Task: estimate the r2SCAN+rVV10 result for ordered MoSnSe₂.₅S₁.₅ (Pm, #6).
Answer: avg. distance from S to its 2 NNs 2.430 Å and avg. distance from Se to its 2 NNs 2.626 Å

Q: What does DFT-LDA give for Rh₃Ni (Pm-3m, #221)?
A: The density of states N(E) averaged over approximately E_F ± 0.2 eV is 1.679 states/eV per atom, the spin polarization ratio near the Fermi energy is 1.94 % and the largest local magnetic moment (spin contribution) is 0.676 μ_B.

Q: What does r²SCAN give for CaYIr (F-43m)?
A: The average volume per atom is 26 Å^3/atom.

Task: estimate the DFT-LDA result for U₂Pt₂In (P4/mbm, #127) (remark: not the ground state).
Answer: density of states N(E) averaged over approximately E_F ± 0.4 eV 2.559 states/eV per atom, spin polarization ratio near the Fermi energy 61.76 % and largest local magnetic moment (spin contribution) 1.435 μ_B